crystal  symmetry  case  method  remark  Fermi velocity averaged over the Fermi surface [×10⁵ m/s]
Bi2Ir2O7 pyrochlore  -  after r2SCAN structural relaxation  LAK  -  3.39
tetragonal B1 Ta2  I4/mcm, #140  after r2SCAN structural relaxation  r2SCAN  the lattice has imaginary phonons at 295 K in one or more functionals  5.33
La3Pd4Si4  Immm  r2SCAN structure, axes a < b < c  LAK  -  4.47
tetragonal Ag3 Ca5  I4/mcm, #140  after r2SCAN structural relaxation  r2SCAN  -  4.63